Relaxed structures from a DFT study of an O vacancy near the interface of amorphous La2O3 on amorphous SiO2

They can include metastable forms and reference structures, such as a clean host or a free molecule. Learned potentials proposed many of the starting structures, and made any amorphous part.

A periodic cell (La72O247Si70, charge -1, net moment 1 μB), relaxed in HSE06:
389
Lattice="11 11 0 -11 11 0 0 0 26.0342" pbc="T T T"
Si 1.363 3.871 0.053
La -6.11 10.432 0.092
La 4.893 10.422 0.093
Si 1.347 14.87 0.082
O -5.321 8.097 0.256
O 5.702 8.092 0.256
O 0.965 8.164 0.323
O 0.979 19.16 0.309
La -9.671 11.861 0.45
La 1.321 11.853 0.471
O -3.594 10.783 0.638
O 7.4 10.801 0.595
La -2.291 2.988 0.777
O 0.106 3.233 0.846
O 2.721 3.346 0.843
O 9.963 11.397 0.829
La -2.297 13.998 0.778
La -0.684 6.444 0.9
O -1.023 11.359 0.867
O 0.099 14.228 0.881
O 2.711 14.347 0.863
La -0.692 17.454 0.889
O -7.999 10.458 1.103
O 3.009 10.469 1.107
La 2.798 6.993 1.386
La 2.794 17.988 1.391
O -4.916 14.291 1.556
O 6.102 14.289 1.558
O -2.202 4.936 2.204
O -2.207 15.955 2.202
O -1.526 8.186 2.539
La -3.755 8.984 2.503
La 7.252 8.987 2.494
O -5.639 10.57 2.463
O 5.375 10.572 2.455
O -1.509 19.223 2.534
O 0.906 6.115 2.581
O 0.897 17.122 2.581
La -4.519 5.321 2.808
La -4.532 16.323 2.786
O 4.102 5.701 2.932
O -9.706 11.932 2.932
O 1.296 11.927 2.947
O -2.411 13.045 2.86
O 8.597 13.038 2.855
O 4.107 16.69 2.931
La 2.727 3.817 3.324
La -0.939 11.06 3.312
La 10.067 11.057 3.292
La 2.725 14.81 3.349
O -8.234 8.269 3.376
O 2.771 8.28 3.372
La -4.669 12.548 3.402
La 6.343 12.54 3.414
La -7.902 10.577 3.47
La 3.107 10.586 3.479
O -4.637 7.484 4.041
O 6.372 7.495 4.028
O -6.919 13.24 4.122
O 4.097 13.238 4.116
La -1.4 3.881 4.23
La 0.155 7.54 4.202
La -1.411 14.888 4.229
La 0.16 18.546 4.2
O -3.062 10.216 4.372
O 7.941 10.229 4.365
O -4.023 4.1 4.574
O -4.032 15.115 4.564
O 0.365 9.794 4.835
O 0.382 20.809 4.824
O 0.987 3.653 4.861
La 3.995 7.109 4.946
O 0.982 14.65 4.88
La -7.007 7.103 4.952
O -0.885 1.631 5.053
O -0.895 12.637 5.06
O 3.554 4.901 5.61
O -1.001 5.772 5.635
O 3.554 15.893 5.614
O -1.003 16.778 5.636
O -4.617 12.471 5.711
O 6.374 12.457 5.724
La 1.245 1.527 5.765
La 1.224 12.525 5.799
O -8.006 10.729 5.987
O 2.985 10.738 5.986
O 1.779 7.323 6.056
La -3.668 8.54 6.092
La 7.335 8.542 6.085
O 1.777 18.325 6.059
La -5.671 14.473 6.162
La 5.332 14.467 6.173
La -2.54 11.974 6.501
La 8.467 11.97 6.494
La 1.415 5.115 6.756
La 1.409 16.118 6.766
O -5.817 8.176 6.868
O 5.188 8.188 6.855
La 1.325 9.418 7.011
La 1.322 20.424 7.009
O -2.291 3.079 7.578
O -3.695 10.295 7.637
O 7.313 10.297 7.637
O -2.284 14.082 7.577
O 1.433 2.758 7.731
La -6.19 10.542 7.718
La 4.818 10.547 7.713
O -0.454 10.964 7.659
O 10.535 10.96 7.666
La -2.222 5.582 7.752
O -2.275 7.868 7.807
O 1.432 13.769 7.753
La -2.225 16.581 7.75
O -2.277 18.868 7.807
O -4.746 4.939 8.069
O -4.742 15.937 8.063
O -6.026 13.024 8.261
O 4.977 13.03 8.271
O -0.108 5.243 8.603
O -0.11 16.255 8.612
O -8.239 9.913 8.676
O 2.77 9.918 8.672
O 2.889 5.41 8.837
O 2.893 16.422 8.844
La -6.179 6.794 9.056
La 4.822 6.791 9.055
La -0.474 2.875 9.224
La -1.734 9.732 9.15
La 9.26 9.73 9.152
La -0.479 13.889 9.248
La -4.013 13.95 9.237
La 6.99 13.954 9.248
La -7.869 13.951 9.36
La 3.136 13.964 9.374
O -5.858 9.151 9.823
O 5.151 9.151 9.817
O -2.134 12.356 10.007
O 8.872 12.363 10.017
O -2.442 4.503 10.134
O -2.433 15.484 10.133
La 1.168 6.103 10.438
La 1.164 17.115 10.445
O 0.01 8.463 10.478
O 0.02 19.473 10.491
O 1.137 3.691 10.727
O 1.149 14.704 10.742
La -8.111 9.844 10.889
La 2.912 9.846 10.883
O -8.372 12.235 10.902
O 2.655 12.245 10.909
O -4.871 6.589 11.114
O 6.134 6.582 11.087
O 3.199 7.27 11.121
O 3.193 18.275 11.137
O -2.54 9.814 11.399
O 8.468 9.824 11.408
O -4.521 13.365 11.527
O -6.861 14.803 11.492
O 4.156 14.815 11.518
O 6.505 13.406 11.552
La 6.373 8.837 11.698
La -4.64 8.856 11.703
La -2.977 5.359 12.116
La -2.975 16.34 12.119
La -2.495 12.15 12.188
La 8.514 12.151 12.195
O -6.155 10.546 12.445
O 4.873 10.548 12.433
Si -5.641 14.162 12.367
Si 5.374 14.181 12.399
La 1.99 2.608 12.562
O -0.358 6.251 12.634
La -0.744 8.739 12.623
La 1.995 13.605 12.571
La -0.742 19.74 12.633
O -0.302 17.27 12.653
La 4.249 6.09 12.786
La 4.251 17.106 12.792
O 0.018 12.456 12.94
O 0.014 1.483 12.998
O -9.466 9.7 13.038
O 1.547 9.695 13.016
O -4.999 15.436 13.109
O -2.18 3.377 13.228
O 1.939 5.081 13.179
O -2.168 14.365 13.215
O 5.998 15.453 13.165
O 1.964 16.052 13.232
O -2.816 18.588 13.336
O -2.821 7.618 13.383
O -6.417 13.097 13.368
O 4.612 13.094 13.388
Si -6.278 11.496 13.719
Si 4.741 11.488 13.712
Si 0.561 5.631 13.818
Si 0.582 16.619 13.85
O -5.315 7.714 13.897
O 5.695 7.671 13.873
O -1.497 10.695 13.939
O 9.493 10.708 13.965
Si -0.414 0.794 14.412
O 3.317 11.206 14.44
Si -0.405 11.789 14.366
Si -8.971 10.197 14.477
Si 2.036 10.194 14.456
O -7.702 11.221 14.453
O -0.236 4.474 14.645
Si 7.144 7.712 14.592
Si -3.872 7.786 14.62
O 6.076 11.337 14.648
O -4.939 11.367 14.646
Si -1.549 3.5 14.698
Si -1.568 14.491 14.706
O -0.261 15.484 14.654
O 0.91 6.84 14.904
O 0.958 17.812 14.947
O -10.155 11.083 15.186
O 0.859 11.097 15.15
O -1.049 13.031 15.225
O -1.075 2.045 15.269
O -8.492 8.89 15.326
O 2.49 8.894 15.319
O 3.468 6.349 15.383
O 7.354 9.138 15.36
O -3.663 9.203 15.403
O 3.533 17.348 15.435
O -2.698 4.145 15.667
O -3.581 6.631 15.733
Si 2.199 7.367 15.729
O -2.741 15.086 15.654
O -3.537 17.564 15.681
Si 2.242 18.365 15.753
Si 6.709 10.501 15.898
Si -4.306 10.583 15.935
O -5.387 15.811 16.035
O 5.671 15.774 16.18
Si -3.737 5.166 16.372
Si -3.777 16.115 16.379
Si 4.24 5.439 16.566
Si 4.254 16.408 16.61
O 7.818 11.39 16.68
O -3.24 11.496 16.733
O 5.482 10.194 16.904
O -5.558 10.25 16.912
O 3.127 4.336 16.98
O 3.159 15.279 16.984
O 2.071 7.373 17.345
O 2.13 18.373 17.367
O 1.035 13.805 17.631
O 0.974 2.953 17.74
O 4.492 6.507 17.753
O 4.504 17.401 17.859
O -3.375 5.162 17.965
Si 8.311 12.153 18.013
O -3.573 16.098 17.959
O -1.084 1.355 18.097
Si -2.942 12.429 18.057
O -1.421 12.998 18.062
Si 2.425 3.523 18.185
O -4.005 13.593 18.176
O 7.591 13.595 18.169
Si 2.372 14.512 18.181
Si 3.335 7.451 18.381
Si 3.373 18.426 18.422
Si -5.771 9.901 18.466
Si 5.201 9.872 18.453
Si 0.108 12.745 18.482
O -7.637 13.268 18.54
O -7.005 8.882 18.586
O 3.903 8.937 18.561
O 3.398 13.386 18.718
Si -0.223 2.563 18.757
O -1.225 3.832 18.932
Si -2.842 3.939 18.885
O 6.528 9.161 19.09
O -4.388 9.263 19.054
Si -4.382 15.025 19.056
O 4.888 11.255 19.235
O -6.15 11.223 19.306
O 7.891 11.346 19.334
O 1.9 15.542 19.346
O -3.011 11.471 19.364
O 2.075 4.459 19.465
O 2.88 6.908 19.805
Si -7.248 12.3 19.764
Si 3.824 12.299 19.829
O 2.873 17.907 19.838
Si 7.62 9.929 20.014
Si -3.324 10.05 20
O 0.454 13.019 20.087
O 0.382 2.159 20.212
O 9.059 9.22 20.248
O -1.905 9.294 20.242
O -8.573 11.505 20.262
O -3.363 4.052 20.41
O 2.546 11.471 20.366
O -3.23 14.908 20.37
Si 2.469 16.503 20.509
Si 2.56 5.528 20.568
O 4.484 13.148 21.045
O -6.693 13.197 20.984
Si -9.877 12.003 21.087
Si 1.18 11.967 21.101
O 3.787 15.756 21.061
O 0.315 8.182 21.208
O 0.345 19.22 21.198
O 0.049 21.813 21.203
O 3.864 4.913 21.261
Si -0.717 9.413 21.349
O 0.144 10.762 21.274
Si -0.731 20.415 21.329
O -4.102 10.238 21.402
O 6.862 10.193 21.409
O 1.48 5.936 21.72
O 1.476 16.933 21.724
Si -6.543 14.546 21.85
Si 4.414 14.53 21.875
Si -3.469 14.761 21.934
Si -3.544 3.829 21.992
Si 1.338 7.475 22.245
O 2.859 8.091 22.23
Si 1.351 18.486 22.235
O 2.872 19.093 22.218
O -5.051 14.777 22.362
O 5.882 14.937 22.358
O -9.331 12.542 22.517
O 1.666 12.597 22.513
O 7.976 13.367 22.5
O -2.918 13.338 22.552
O -2.824 4.997 22.823
O -1.439 9.397 22.78
O -2.824 15.967 22.81
O -1.441 20.39 22.768
Si -4.669 10.111 22.872
Si 6.311 10.089 22.888
O -6.223 9.692 23.017
O 4.759 9.681 23.052
O -7.404 14.28 23.224
O 3.552 14.324 23.232
Si -7.116 8.395 23.418
Si 3.87 8.374 23.436
O -4.6 11.532 23.638
O 6.377 11.53 23.619
O -3.83 9.011 23.707
O 7.169 9.008 23.72
O 0.853 18.77 23.741
O -6.104 7.207 23.807
O 4.894 7.196 23.819
O 0.841 7.769 23.752
Si -8.492 13.173 23.762
Si 2.482 13.193 23.784
Si -3.427 12.649 23.921
Si 7.538 12.651 23.899
Si -2.253 19.686 23.943
O -2.006 7.123 24.037
Si -2.255 8.697 23.951
O -2.012 18.114 24.031
Si -2.7 5.674 24.284
Si -2.698 16.649 24.259
O 8.787 11.87 24.597
O 1.408 2.981 24.664
O -2.198 11.86 24.651
O 1.381 13.981 24.692
O -7.94 8.727 24.788
O 3.05 8.7 24.81
O -10.057 10.33 24.765
O 0.954 10.331 24.772
O -7.631 12.294 24.812
O 3.371 12.321 24.81
Si 1.347 8.819 24.947
O 6.961 13.705 24.941
Si 1.356 19.824 24.936
O -4.151 5.963 24.982
O -4.019 13.686 24.977
O -4.147 16.945 24.974
O -1.818 4.897 25.339
Si -5.495 6.835 25.288
Si 5.52 6.825 25.293
O -1.812 15.897 25.335
O -1.846 9.295 25.39
O 9.163 9.306 25.372
La -6.132 14.499 25.702
La 4.855 14.497 25.747
O 1.352 5.448 25.938
Si -2.169 10.808 25.927
Si 8.828 10.824 25.89
O 4.542 5.772 26.022
O 1.34 16.444 25.953
O 4.524 16.774 26.001

A periodic cell (La72O247Si70, charge -2), relaxed in HSE06:
389
Lattice="11 11 0 -11 11 0 0 0 26.0342" pbc="T T T"
Si 1.358 3.858 0.063
La -6.094 10.438 0.075
La 4.869 10.435 0.077
Si 1.362 14.88 0.082
O -5.301 8.106 0.257
O 0.961 8.144 0.316
O 5.691 8.097 0.266
O 0.976 19.167 0.303
La -9.672 11.846 0.448
La 1.323 11.863 0.458
O -3.586 10.795 0.641
O 7.391 10.802 0.582
La -2.304 2.978 0.777
O 2.72 3.334 0.847
O 9.954 11.398 0.824
La -2.283 14.003 0.773
O 0.103 3.224 0.864
La -0.688 6.434 0.893
O -1.018 11.37 0.874
O 0.107 14.237 0.872
O 2.72 14.366 0.88
La -0.687 17.461 0.887
O -7.978 10.469 1.097
O 2.993 10.457 1.109
La 2.793 6.99 1.38
La 2.795 18.009 1.398
O -4.924 14.299 1.555
O 6.1 14.29 1.561
O -2.21 4.933 2.202
O -2.198 15.958 2.208
O -1.52 8.178 2.539
La -3.746 8.986 2.497
La 7.23 9.002 2.485
O -5.621 10.578 2.459
O 5.36 10.588 2.452
O -1.527 19.236 2.534
O 0.904 6.109 2.581
O 0.896 17.144 2.586
La -4.529 5.319 2.808
La -4.531 16.336 2.761
O 4.103 5.702 2.93
O -9.717 11.896 2.937
O 8.583 13.029 2.857
O -2.402 13.057 2.861
O 4.099 16.701 2.945
O 1.299 11.947 2.952
La 2.739 3.813 3.324
La 10.055 11.047 3.287
La -0.932 11.07 3.315
O -8.218 8.294 3.378
O 2.763 8.271 3.372
La 6.325 12.549 3.418
La -4.659 12.561 3.39
La 2.712 14.826 3.351
La -7.866 10.598 3.463
La 3.089 10.581 3.476
O -4.639 7.489 4.036
O 6.365 7.502 4.021
O -6.932 13.207 4.11
O 4.087 13.264 4.133
La -1.391 3.883 4.215
La 0.165 7.543 4.195
La -1.435 14.889 4.245
La 0.121 18.539 4.215
O -3.048 10.213 4.372
O 7.918 10.237 4.365
O -4.044 15.13 4.544
O -4.031 4.098 4.576
O 0.993 3.648 4.85
O 0.397 9.802 4.818
La 3.999 7.106 4.942
O 0.969 14.667 4.891
O 0.304 20.787 4.865
O -0.887 1.635 5.042
La -7.018 7.115 4.957
O -0.893 12.635 5.07
O 3.56 4.893 5.601
O -0.991 5.763 5.629
O 3.545 15.904 5.629
O -1.035 16.793 5.641
O -4.588 12.498 5.694
O 6.352 12.452 5.737
La 1.24 1.518 5.757
La 1.233 12.54 5.795
O -8.028 10.714 5.988
O 2.994 10.749 5.982
O 1.785 7.323 6.059
La -3.674 8.538 6.083
La 7.341 8.542 6.08
O 1.76 18.327 6.058
La -5.657 14.482 6.165
La 5.322 14.473 6.177
La -2.533 11.97 6.517
La 8.46 11.971 6.474
La 1.414 5.109 6.75
O 5.194 8.194 6.844
La 1.411 16.123 6.782
O -5.823 8.18 6.869
La 1.335 9.425 7.008
La 1.303 20.421 7.018
O -2.293 3.067 7.578
O -3.707 10.289 7.629
O 7.32 10.302 7.633
O -2.281 14.094 7.573
O 1.443 2.755 7.718
La -2.222 5.569 7.749
La -6.198 10.521 7.734
La 4.825 10.562 7.695
O -0.461 10.927 7.652
O 10.54 11.011 7.689
O -2.291 7.852 7.798
O 1.424 13.769 7.762
La -2.228 16.595 7.769
O -2.262 18.885 7.81
O -4.747 4.936 8.07
O -4.739 15.941 8.055
O -6.019 13.023 8.255
O 4.97 13.031 8.279
O -0.108 5.225 8.593
O -0.109 16.266 8.627
O -8.245 9.89 8.68
O 2.775 9.947 8.671
O 2.887 5.403 8.829
O 2.893 16.422 8.853
La -6.175 6.791 9.071
La 4.813 6.794 9.059
La -1.742 9.703 9.148
La -0.468 2.845 9.206
La 9.264 9.753 9.155
La -4.011 13.948 9.24
La -0.485 13.905 9.265
La 6.991 13.951 9.251
La -7.867 13.948 9.353
La 3.131 13.96 9.391
O 5.155 9.146 9.81
O -5.859 9.151 9.824
O -2.146 12.366 9.996
O 8.866 12.362 10.03
O -2.449 4.508 10.127
O -2.434 15.487 10.135
La 1.158 6.091 10.433
O -0.029 8.422 10.458
La 1.175 17.116 10.465
O 0.038 19.49 10.494
O 1.132 3.678 10.716
O 1.15 14.702 10.753
La -8.121 9.837 10.897
La 2.948 9.863 10.88
O -8.377 12.228 10.889
O 2.666 12.25 10.933
O -4.867 6.596 11.114
O 6.131 6.576 11.078
O 3.201 7.262 11.105
O 3.198 18.276 11.148
O -2.546 9.813 11.389
O 8.475 9.824 11.405
O -4.529 13.361 11.523
O -6.87 14.795 11.489
O 4.151 14.826 11.525
O 6.504 13.422 11.552
La 6.388 8.828 11.69
La -4.643 8.861 11.716
La -2.975 5.363 12.114
La -2.979 16.338 12.132
La -2.494 12.151 12.189
La 8.502 12.151 12.208
O 4.929 10.576 12.403
Si -5.649 14.156 12.366
Si 5.372 14.193 12.4
O -6.165 10.543 12.454
La 1.987 2.601 12.554
O -0.369 6.24 12.631
La -0.747 8.732 12.619
La 1.986 13.608 12.597
La -0.738 19.743 12.636
O -0.302 17.282 12.657
La 4.242 6.089 12.785
La 4.249 17.111 12.82
O 0.001 12.458 12.906
O 0.015 1.477 13.001
O -9.466 9.702 13.042
O 1.566 9.666 12.977
O -5.01 15.435 13.101
O -2.182 3.375 13.225
O 1.931 5.076 13.163
O -2.178 14.371 13.204
O 5.999 15.464 13.166
O 1.962 16.065 13.22
O -2.82 18.593 13.327
O -2.827 7.624 13.381
O -6.424 13.092 13.368
O 4.618 13.103 13.39
Si -6.278 11.492 13.733
Si 4.765 11.495 13.695
Si 0.557 5.624 13.814
O -5.317 7.723 13.898
O 5.694 7.678 13.859
O -1.489 10.682 13.909
Si 0.58 16.623 13.854
O 9.491 10.706 13.966
Si -0.404 11.784 14.344
Si -0.414 0.79 14.415
Si 2.049 10.179 14.419
O 3.339 11.178 14.395
Si -8.97 10.189 14.486
O -7.706 11.219 14.463
O -0.235 4.464 14.642
Si 7.14 7.718 14.586
Si -3.873 7.796 14.626
O 6.096 11.351 14.638
O -0.26 15.471 14.631
Si -1.554 3.498 14.697
O -4.942 11.366 14.657
Si -1.572 14.486 14.701
O 0.908 6.833 14.896
O 0.956 17.805 14.958
O 0.88 11.1 15.082
O -10.159 11.074 15.191
O -1.07 13.017 15.188
O -1.082 2.041 15.266
O -8.492 8.876 15.322
O 2.498 8.88 15.285
O 7.353 9.145 15.349
O 3.463 6.337 15.371
O -3.661 9.21 15.402
O 3.527 17.328 15.446
O -2.743 15.101 15.636
O -2.703 4.146 15.662
O -3.586 6.629 15.725
Si 2.199 7.364 15.719
O -3.542 17.569 15.67
Si 2.245 18.351 15.767
Si 6.709 10.507 15.896
Si -4.29 10.597 15.957
O -5.387 15.815 16.018
O 5.666 15.766 16.177
Si -3.748 5.165 16.367
Si -3.779 16.119 16.377
Si 4.242 5.437 16.561
Si 4.235 16.368 16.63
O 7.815 11.386 16.694
O -3.226 11.508 16.734
O -5.544 10.246 16.927
O 5.47 10.197 16.881
O 3.133 4.329 16.975
O 3.154 15.243 16.995
O 2.075 7.376 17.331
O 2.138 18.379 17.378
O 1.042 13.721 17.577
O 0.982 2.951 17.734
O 4.49 6.513 17.739
O 4.504 17.38 17.863
O -3.375 5.166 17.957
Si 8.312 12.156 18.023
O -3.59 16.12 17.955
O -1.081 1.359 18.091
Si -2.863 12.461 18.057
O -1.371 13.006 18.077
O -3.972 13.606 18.149
Si 2.433 3.518 18.183
O 7.596 13.6 18.173
Si 2.306 14.452 18.173
Si 3.336 7.461 18.37
Si 5.198 9.891 18.44
Si 0.194 12.414 18.371
Si 3.384 18.409 18.435
Si -5.755 9.892 18.481
O -7.639 13.257 18.539
O -6.982 8.861 18.596
O 3.914 8.939 18.556
Si -0.22 2.569 18.748
O 3.403 13.406 18.769
O -1.218 3.842 18.913
Si -2.835 3.949 18.879
Si -4.383 15.005 19.032
O 6.541 9.178 19.054
O -4.375 9.262 19.077
O 4.91 11.272 19.218
O -6.161 11.21 19.321
O 1.872 15.552 19.308
O 7.91 11.357 19.354
O -3.057 11.504 19.367
O 2.08 4.457 19.461
O 2.883 6.909 19.792
Si -7.252 12.293 19.767
Si 3.834 12.3 19.847
O 2.878 17.893 19.849
Si 7.619 9.928 20.003
Si -3.309 10.082 20.002
O 0.539 13.014 20.049
O 0.378 2.169 20.208
O 9.058 9.215 20.242
O -1.889 9.337 20.251
O -8.584 11.505 20.264
O -3.337 4.071 20.408
O -3.261 14.929 20.376
O 2.623 11.436 20.454
Si 2.439 16.474 20.486
Si 2.561 5.534 20.559
O -6.712 13.195 20.991
Si -9.887 12.009 21.083
Si 1.207 11.99 21.073
O 4.549 13.143 21.054
O 3.744 15.725 21.071
O 0.319 8.192 21.196
O 0.358 19.237 21.191
O 0.032 21.825 21.198
O 3.862 4.92 21.261
Si -0.69 9.449 21.346
Si -0.732 20.417 21.32
O 6.849 10.162 21.398
O -4.092 10.251 21.413
O 0.188 10.775 21.362
O 1.478 5.944 21.708
O 1.46 16.932 21.712
Si -6.554 14.549 21.849
Si 4.426 14.524 21.87
Si -3.485 14.764 21.933
Si -3.541 3.854 21.987
Si 1.338 7.486 22.229
O 2.868 8.084 22.228
Si 1.357 18.48 22.22
O 2.881 19.087 22.22
O 5.889 14.988 22.339
O -5.067 14.775 22.379
O -9.345 12.545 22.517
O 1.696 12.608 22.523
O 7.971 13.39 22.5
O -2.937 13.342 22.555
O -2.811 5.015 22.824
O -1.429 9.374 22.778
O -2.842 15.967 22.82
O -1.441 20.387 22.76
Si -4.656 10.103 22.877
Si 6.309 10.086 22.881
O -6.211 9.685 23.032
O 4.76 9.682 23.074
O -7.425 14.291 23.223
O 3.611 14.304 23.26
Si -7.11 8.387 23.42
Si 3.869 8.371 23.438
O 6.384 11.532 23.598
O 0.845 7.77 23.743
O -3.821 8.995 23.709
O 7.17 9.009 23.719
O -4.59 11.517 23.666
O 0.857 18.769 23.731
O -6.1 7.2 23.818
O 4.894 7.195 23.826
Si -8.503 13.174 23.759
Si 2.506 13.188 23.78
Si -3.428 12.651 23.926
Si 7.534 12.659 23.89
Si -2.252 19.687 23.936
Si -2.242 8.695 23.953
O -2.011 18.115 24.032
O -1.993 7.122 24.091
Si -2.695 5.671 24.295
Si -2.701 16.653 24.262
O 8.783 11.88 24.593
O 1.395 2.967 24.675
O -2.188 11.882 24.662
O 1.419 13.994 24.7
O -7.938 8.721 24.79
O 3.047 8.695 24.813
O -10.051 10.329 24.757
O 0.949 10.325 24.794
O -7.631 12.296 24.805
O 3.378 12.316 24.837
Si 1.342 8.812 24.944
O 6.949 13.701 24.941
Si 1.358 19.82 24.924
O -4.149 5.953 24.993
O -4.023 13.684 24.986
O -4.142 16.956 24.992
O -1.82 4.875 25.342
Si -5.485 6.838 25.298
Si 5.519 6.83 25.3
O -1.811 15.903 25.339
O -1.842 9.31 25.39
O 9.164 9.312 25.364
La -6.136 14.498 25.689
La 4.849 14.508 25.738
O 1.35 5.434 25.945
Si -2.161 10.82 25.928
Si 8.82 10.827 25.88
O 4.544 5.771 26.028
O 1.347 16.456 25.962
O 4.534 16.788 26.028
